We ran B2GP-PLYP-D3(BJ)//ωB97X-D3(BJ) on gaseous Co(allyl)(CO) (name: (allyl)(carbonyl)cobalt) (remark: not checked against measurements; spin-contaminated; an electronic state is unsure) and found that its vertical electron affinity is 0.05 eV.
When gaseous MoO2ClI (name: chloroiododioxomolybdenum) is calculated with r2SCAN-D4//ωB97X-D3(BJ) (remark: not checked against measurements; probably a little low, as the bonds to iodine come out too short), the vertical electron affinity is 1.89 eV and the anion vertical electron detachment energy (VEDE) is 2.81 eV.
We ran PBE0-D3(BJ)//ωB97X-D3(BJ) on gaseous Ir(CO) (name: carbonyliridium) (remark: not checked against measurements; includes a large, rough spin-orbit shift) and found that its vertical electron affinity is 1.05 eV, its adiabatic EA is 1.19 eV and its anion vertical electron detachment energy (VEDE) is 1.24 eV.
When gaseous Mn(MeCp) (name: (methylcyclopentadienyl)manganese) is calculated with CCSD(T)//ωB97X-D3(BJ) (remark: not checked against measurements), the vertical electron affinity is 0.53 eV, the adiabatic EA is 0.62 eV and the anion vertical electron detachment energy (VEDE) is 1.31 eV.
When gaseous SiO2 (name: silicon dioxide) is calculated with PBE0-D3(BJ)//ωB97X-D3(BJ) (remark: not checked against measurements), the vertical electron affinity is 1.55 eV, the adiabatic EA is 2.13 eV and the anion vertical electron detachment energy (VEDE) is 2.91 eV.
We ran B2GP-PLYP-D3(BJ)//ωB97X-D3(BJ) on gaseous MoCl(NH2) (name: amidochloromolybdenum) (remark: not checked against measurements; spin-contaminated) and found that its vertical electron affinity is 0.74 eV.
When gaseous WF2 (name: tungsten difluoride) is calculated with B2GP-PLYP-D3(BJ)//ωB97X-D3(BJ) (remark: not checked against measurements; a ground state's spin is unsure; spin-contaminated), the vertical electron affinity is 1.00 eV.
When gaseous Mn(EtCp)2 (name: bis(ethylcyclopentadienyl)manganese) is calculated with B2GP-PLYP-D3(BJ)//ωB97X-D3(BJ) (remark: not checked against measurements; a ground state's spin is unsure), the vertical electron affinity is 0.89 eV.
When gaseous OsS (name: osmium monosulfide) is calculated with ωB97M-V//ωB97X-D3(BJ) (remark: not checked against measurements; includes a large, rough spin-orbit shift), the vertical electron affinity is 2.16 eV, the adiabatic EA is 2.17 eV and the anion vertical electron detachment energy (VEDE) is 2.19 eV.
When gaseous Ni(MeCp) (name: (methylcyclopentadienyl)nickel) is calculated with CCSD(T)//ωB97X-D3(BJ) (remark: not checked against measurements), the vertical electron affinity is 0.73 eV.
When gaseous Ir(iPr-amd) (name: (N,N'-diisopropylacetamidinato)iridium) is calculated with B2GP-PLYP-D3(BJ)//ωB97X-D3(BJ) (remark: not checked against measurements; spin-contaminated), the vertical electron affinity is 0.23 eV.
We ran PBE0-D3(BJ)//ωB97X-D3(BJ) on gaseous SnClI2 (name: chlorodiiodotin) (remark: not checked against measurements; probably a little low, as the bonds to iodine come out too short) and found that its vertical electron affinity is 3.12 eV and its anion vertical electron detachment energy (VEDE) is 4.04 eV.
We ran B2GP-PLYP-D3(BJ)//ωB97X-D3(BJ) on gaseous TaCl (name: tantalum monochloride) (remark: not checked against measurements; a ground state's spin is unsure; spin-contaminated) and found that its vertical electron affinity is 1.02 eV and its adiabatic EA is 1.16 eV.
When gaseous RuI(CO) (name: carbonyliodoruthenium) is calculated with B2GP-PLYP-D3(BJ)//ωB97X-D3(BJ) (remark: not checked against measurements; a ground state's spin is unsure; probably a little low, as the bonds to iodine come out too short), the vertical electron affinity is 2.57 eV.
When gaseous MnI(CO)5 (name: pentacarbonyliodomanganese) is calculated with PBE0-D3(BJ)//ωB97X-D3(BJ) (remark: not checked against measurements; the double hybrid and the other functionals disagree; probably a little low, as the bonds to iodine come out too short), the vertical electron affinity is 0.72 eV.
When gaseous MoCl4(OtBu) (name: (tert-butoxo)tetrachloromolybdenum) is calculated with ωB97M-V//ωB97X-D3(BJ) (remark: not checked against measurements; spin-contaminated), the vertical electron affinity is 2.65 eV.
We ran ωB97M-V//ωB97X-D3(BJ) on gaseous PbI2 (name: lead diiodide) (remark: not checked against measurements; probably a little low, as the bonds to iodine come out too short) and found that its vertical electron affinity is 1.74 eV and its anion vertical electron detachment energy (VEDE) is 2.05 eV.
When gaseous Mo(EtCp)(CO)2(NO) (name: dicarbonyl(ethylcyclopentadienyl)(nitrosyl)molybdenum) is calculated with B2GP-PLYP-D3(BJ)//ωB97X-D3(BJ) (remark: not checked against measurements), the vertical electron affinity is -0.22 eV.
When gaseous AsHI (name: hydridoiodoarsenic) is calculated with r2SCAN-D4//ωB97X-D3(BJ) (remark: not checked against measurements; probably a little low, as the bonds to iodine come out too short), the vertical electron affinity is 1.48 eV and the anion vertical electron detachment energy (VEDE) is 1.62 eV.
When gaseous TaH (name: tantalum monohydride) is calculated with PBE0-D3(BJ)//ωB97X-D3(BJ) (remark: not checked against measurements; a ground state's spin is unsure), the vertical electron affinity is 0.85 eV and the adiabatic EA is 0.89 eV.
When gaseous NbI4 (name: niobium tetraiodide) is calculated with PBE0-D3(BJ)//ωB97X-D3(BJ) (remark: not checked against measurements; probably a little low, as the bonds to iodine come out too short), the vertical electron affinity is 2.61 eV and the anion vertical electron detachment energy (VEDE) is 3.00 eV.
We ran B2GP-PLYP-D3(BJ)//ωB97X-D3(BJ) on gaseous GeClI (name: chloroiodogermylene) (remark: not checked against measurements; probably a little low, as the bonds to iodine come out too short) and found that its vertical electron affinity is 1.37 eV and its anion vertical electron detachment energy (VEDE) is 1.77 eV.
When gaseous VO2F (name: fluorodioxovanadium) is calculated with PBE0-D3(BJ)//ωB97X-D3(BJ) (remark: not checked against measurements), the vertical electron affinity is 2.56 eV and the adiabatic EA is 2.88 eV.
When gaseous Ni(CO)2(PH3) (name: dicarbonyl(phosphine)nickel) is calculated with ωB97M-V//ωB97X-D3(BJ) (remark: not checked against measurements; the double hybrid and the other functionals disagree), the vertical electron affinity is 0.23 eV.